Simulation summary

At the r2SCAN meta-GGA level, Y3Au4Sn4 (Immm) shows a 5p orbital population per Sn atom (occupied states) of 3.1 and an EF-referenced center of mass of the occupied Sn 5p partial DOS of -3.24 eV. At the r2SCAN meta-GGA level, Sc₂Hf₃Zn₂ (R3m) shows a 3d orbital population per Sc atom (occupied states) of 1.9, an EF-referenced center of mass of the occupied Sc 3d partial DOS of -1.54 eV, a 5d orbital population per Hf atom (occupied states) of 3.3, an EF-referenced center of mass of the occupied Hf 5d partial DOS of -1.76 eV, a 3d orbital population per Zn atom (occupied states) of 9.9 and an EF-referenced center of mass of the occupied Zn 3d partial DOS of -7.32 eV. According to r²SCAN+rVV10, C12H15ClFN (P21) has a 3p orbital population per Cl atom (occupied states) of 5.7, a centroid of the occupied Cl 3p PDOS (E_VBM = 0) of -0.95 eV, a 2p orbital population per F atom (occupied states) of 5.2 and a centroid of the occupied F 2p PDOS (E_VBM = 0) of -5.40 eV. At the r2SCAN meta-GGA level, Y₂MnInC (P4/mmm) shows a 5p orbital population per In atom (occupied states) of 2.5, an EF-referenced center of mass of the occupied In 5p partial DOS of -1.76 eV, a 2p orbital population per C atom (occupied states) of 3.5 and an EF-referenced center of mass of the occupied C 2p partial DOS of -2.73 eV. At the r2SCAN meta-GGA level, Na₂BaCeF₈ (I4̄m2) shows a 5p orbital population per Ba atom (occupied states) of 5.9, a centroid of the occupied Ba 5p PDOS (E_VBM = 0) of -8.00 eV, a 5d orbital population per Ce atom (occupied states) of 1.1, a centroid of the occupied Ce 5d PDOS (E_VBM = 0) of -2.18 eV, a 4f orbital population per Ce atom (occupied states) of 0.8 and a centroid of the occupied Ce 4f PDOS (E_VBM = 0) of -1.07 eV. At the r2SCAN meta-GGA level, La₄PdSn₈ (Pmm2) shows a 5d orbital population per La atom (occupied states) of 2.2, an EF-referenced center of mass of the occupied La 5d partial DOS of -1.90 eV, a 4f orbital population per La atom (occupied states) of 0.1, an EF-referenced center of mass of the occupied La 4f partial DOS of -1.30 eV, a 4d orbital population per Pd atom (occupied states) of 9.3 and an EF-referenced center of mass of the occupied Pd 4d partial DOS of -3.51 eV. According to r2SCAN meta-GGA, BaSr4Ag (P21/m) has a 5p orbital population per Ba atom (occupied states) of 6.0, an EF-referenced center of mass of the occupied Ba 5p partial DOS of -14.95 eV, a 4d orbital population per Ag atom (occupied states) of 9.9 and an EF-referenced center of mass of the occupied Ag 4d partial DOS of -5.05 eV. At the r2SCAN meta-GGA level, Y₄Ga₂N (I4/mmm) shows a 2p orbital population per N atom (occupied states) of 4.1 and an EF-referenced center of mass of the occupied N 2p partial DOS of -3.48 eV. According to r2SCAN meta-GGA, La₂Ni₂SbP (P6̄m2) has a 5s orbital population per Sb atom (occupied states) of 1.5, an EF-referenced center of mass of the occupied Sb 5s partial DOS of -9.87 eV, a 5p orbital population per Sb atom (occupied states) of 3.7, an EF-referenced center of mass of the occupied Sb 5p partial DOS of -3.14 eV, a 3p orbital population per P atom (occupied states) of 3.8 and an EF-referenced center of mass of the occupied P 3p partial DOS of -3.50 eV. At the r²SCAN+rVV10 level, In₄GaBi₃ (C2/m) shows a 5s orbital population per In atom (occupied states) of 1.3, an EF-referenced center of mass of the occupied In 5s partial DOS of -4.88 eV, a 5p orbital population per In atom (occupied states) of 1.7, an EF-referenced center of mass of the occupied In 5p partial DOS of -3.60 eV, a 4s orbital population per Ga atom (occupied states) of 1.3 and an EF-referenced center of mass of the occupied Ga 4s partial DOS of -5.66 eV. According to r2SCAN meta-GGA, La₃Ag₉Zn₂ (Immm) has a 5d orbital population per La atom (occupied states) of 2.4, an EF-referenced center of mass of the occupied La 5d partial DOS of -2.19 eV, a 4f orbital population per La atom (occupied states) of 0.2, an EF-referenced center of mass of the occupied La 4f partial DOS of -1.89 eV, a 4d orbital population per Ag atom (occupied states) of 9.8 and an EF-referenced center of mass of the occupied Ag 4d partial DOS of -5.07 eV. At the r2SCAN meta-GGA level, LiPdGa₂ (Fm3̄m) shows a 4d orbital population per Pd atom (occupied states) of 9.2, an EF-referenced center of mass of the occupied Pd 4d partial DOS of -3.96 eV, a 4s orbital population per Ga atom (occupied states) of 1.1, an EF-referenced center of mass of the occupied Ga 4s partial DOS of -6.91 eV, a 4p orbital population per Ga atom (occupied states) of 2.3 and an EF-referenced center of mass of the occupied Ga 4p partial DOS of -3.65 eV. At the r²SCAN+U level, Mn₃TiO₆ (P1) shows a 3d orbital population per Mn atom (occupied states) of 5.0, a centroid of the occupied Mn 3d PDOS (E_VBM = 0) of -3.79 eV, a 3d orbital population per Ti atom (occupied states) of 1.9, a centroid of the occupied Ti 3d PDOS (E_VBM = 0) of -4.79 eV, a 2p orbital population per O atom (occupied states) of 5.1 and a centroid of the occupied O 2p PDOS (E_VBM = 0) of -4.14 eV. According to r2SCAN meta-GGA, Pt₅TlP (P4/mmm) has a 3p orbital population per P atom (occupied states) of 3.4 and an EF-referenced center of mass of the occupied P 3p partial DOS of -6.45 eV. At the r2SCAN meta-GGA level, TbFe₂B₂ (I4/mmm) shows a 5d orbital population per Tb atom (occupied states) of 2.1, an EF-referenced center of mass of the occupied Tb 5d partial DOS of -3.27 eV, a 3d orbital population per Fe atom (occupied states) of 6.7, an EF-referenced center of mass of the occupied Fe 3d partial DOS of -2.73 eV, a 2p orbital population per B atom (occupied states) of 2.6 and an EF-referenced center of mass of the occupied B 2p partial DOS of -3.22 eV. According to r2SCAN meta-GGA, ScAlWO₆ (P3̄1c) has a 3d orbital population per Sc atom (occupied states) of 1.0, a centroid of the occupied Sc 3d PDOS (E_VBM = 0) of -2.83 eV, a 3p orbital population per Al atom (occupied states) of 0.6, a centroid of the occupied Al 3p PDOS (E_VBM = 0) of -3.92 eV, a 5d orbital population per W atom (occupied states) of 3.0 and a centroid of the occupied W 5d PDOS (E_VBM = 0) of -4.36 eV. According to r2SCAN meta-GGA, La₂Ni₃AuSi₄ (P4̄m2) has a 5d orbital population per La atom (occupied states) of 2.4, an EF-referenced center of mass of the occupied La 5d partial DOS of -2.85 eV, a 4f orbital population per La atom (occupied states) of 0.2, an EF-referenced center of mass of the occupied La 4f partial DOS of -2.04 eV, a 3d orbital population per Ni atom (occupied states) of 8.9 and an EF-referenced center of mass of the occupied Ni 3d partial DOS of -2.10 eV. At the r²SCAN+U level, Mg₅FeO₆ (C2/m) shows a 3d orbital population per Fe atom (occupied states) of 6.2, a centroid of the occupied Fe 3d PDOS (E_VBM = 0) of -3.41 eV, a 2p orbital population per O atom (occupied states) of 5.5 and a centroid of the occupied O 2p PDOS (E_VBM = 0) of -3.88 eV. At the r2SCAN meta-GGA level, V₂Mo₃ (R3̄m) shows a 3d orbital population per V atom (occupied states) of 3.8, an EF-referenced center of mass of the occupied V 3d partial DOS of -1.73 eV, a 4d orbital population per Mo atom (occupied states) of 5.3 and an EF-referenced center of mass of the occupied Mo 4d partial DOS of -2.43 eV. According to r²SCAN+U, Ca₂Co₂B₂P₄O₁₆(OH)₂·4H₂O (P1̄) has a 3d orbital population per Co atom (occupied states) of 7.2, a centroid of the occupied Co 3d PDOS (E_VBM = 0) of -2.09 eV, a 1s orbital population per H atom (occupied states) of 0.4, a centroid of the occupied H 1s PDOS (E_VBM = 0) of -7.56 eV, a 2p orbital population per B atom (occupied states) of 1.1 and a centroid of the occupied B 2p PDOS (E_VBM = 0) of -7.28 eV. According to r2SCAN meta-GGA, Ru2VGe (Fm-3m) has a 4p orbital population per Ge atom (occupied states) of 2.8 and an EF-referenced center of mass of the occupied Ge 4p partial DOS of -5.12 eV. According to r2SCAN meta-GGA, HfZr2TiN (P4/mmm) has a 2p orbital population per N atom (occupied states) of 4.1 and an EF-referenced center of mass of the occupied N 2p partial DOS of -4.77 eV. At the r2SCAN meta-GGA level, Ba2GeO4 (Pna21) shows a 2p orbital population per O atom (occupied states) of 5.2 and a centroid of the occupied O 2p PDOS (E_VBM = 0) of -1.32 eV. At the r2SCAN meta-GGA level, LaZn₃Ga₂ (C2/m) shows a 4s orbital population per Ga atom (occupied states) of 1.3, an EF-referenced center of mass of the occupied Ga 4s partial DOS of -6.79 eV, a 4p orbital population per Ga atom (occupied states) of 3.0 and an EF-referenced center of mass of the occupied Ga 4p partial DOS of -2.82 eV. At the r2SCAN meta-GGA level, V₂NiPd₃ (Pmm2) shows a 3d orbital population per V atom (occupied states) of 3.8, an EF-referenced center of mass of the occupied V 3d partial DOS of -1.86 eV, a 3d orbital population per Ni atom (occupied states) of 8.8, an EF-referenced center of mass of the occupied Ni 3d partial DOS of -1.76 eV, a 4d orbital population per Pd atom (occupied states) of 9.2 and an EF-referenced center of mass of the occupied Pd 4d partial DOS of -3.59 eV. At the r2SCAN meta-GGA level, Ti₂MnCo₃ (P3̄m1) shows a 3d orbital population per Ti atom (occupied states) of 2.9, an EF-referenced center of mass of the occupied Ti 3d partial DOS of -2.40 eV, a 3d orbital population per Mn atom (occupied states) of 5.7, an EF-referenced center of mass of the occupied Mn 3d partial DOS of -2.60 eV, a 3d orbital population per Co atom (occupied states) of 7.8 and an EF-referenced center of mass of the occupied Co 3d partial DOS of -2.39 eV. According to r²SCAN+rVV10, C₂₄H₃₀Cl₂N₂O₆ (P1̄) has a 2p orbital population per N atom (occupied states) of 4.1, a centroid of the occupied N 2p PDOS (E_VBM = 0) of -4.94 eV, a 3p orbital population per Cl atom (occupied states) of 5.1 and a centroid of the occupied Cl 3p PDOS (E_VBM = 0) of -2.67 eV. At the r²SCAN+rVV10 level, C13H15NO3 (P-1) shows a 2p orbital population per N atom (occupied states) of 3.6 and a centroid of the occupied N 2p PDOS (E_VBM = 0) of -5.98 eV. At the r²SCAN+rVV10 level, NaPbInCl₆ (P3̄1c) shows a 3p orbital population per Cl atom (occupied states) of 5.5 and a centroid of the occupied Cl 3p PDOS (E_VBM = 0) of -1.62 eV. At the r2SCAN meta-GGA level, CuAuGa (I4mm) shows a 3d orbital population per Cu atom (occupied states) of 9.8, an EF-referenced center of mass of the occupied Cu 3d partial DOS of -2.96 eV, a 5d orbital population per Au atom (occupied states) of 9.6, an EF-referenced center of mass of the occupied Au 5d partial DOS of -5.35 eV, a 4s orbital population per Ga atom (occupied states) of 1.4 and an EF-referenced center of mass of the occupied Ga 4s partial DOS of -6.66 eV. According to r2SCAN meta-GGA, Ba3AlGe3 (Imm2) has a 5p orbital population per Ba atom (occupied states) of 6.0, an EF-referenced center of mass of the occupied Ba 5p partial DOS of -14.16 eV, a 3p orbital population per Al atom (occupied states) of 2.4, an EF-referenced center of mass of the occupied Al 3p partial DOS of -3.26 eV, a 4s orbital population per Ge atom (occupied states) of 1.5 and an EF-referenced center of mass of the occupied Ge 4s partial DOS of -8.51 eV. According to r²SCAN+rVV10, Cs₄Rb₃KBr₈ (R3̄m) has a 4p orbital population per Br atom (occupied states) of 5.8 and a centroid of the occupied Br 4p PDOS (E_VBM = 0) of -0.34 eV.